r2SCAN+rVV10 run on (101) surface of α-cristobalite SiO2 with 4.9 Q³ silanols per nm², reaction O-AlMe2* + iPrOH → O-AlMe(OiPr)* + CH4 (co-reactant's ligand exchange; following O-H* + AlMe3 → O-AlMe2* + CH4; the grafted Al is bonded to one O and one OH of the surface), 1.63 nm² cell finished: imaginary wavenumber of the transition state (lower limit) = 1136 cm⁻¹
r2SCAN+rVV10 run on clean (-111) face of m-ZrO2, reaction InMe3 → InMe2* + Me* (dissociative adsorption), 1.33 nm² cell (remark: the saddle may be that of another motion; so low a frequency is only rough) finished: imaginary wavenumber of the transition state (lower limit) = 40 cm⁻¹
r2SCAN+rVV10 run on otherwise bare GaP(110) surface, reaction Al(CH3)2* → AlCH3* + CH3* (decomposition of an adsorbed fragment; the group's CH3 moves to a surface Ga atom that is bonded to its site, and its Al atom bonds to a surface P atom that is two bonds from its site) at two bonded surface atoms (Ga-CH3 and P-Al(CH3)2), 1.25 nm² cell (remark: the surface rearranged as it relaxed; so low a frequency is only rough) finished: imaginary wavenumber of the transition state (lower limit) = 46 cm⁻¹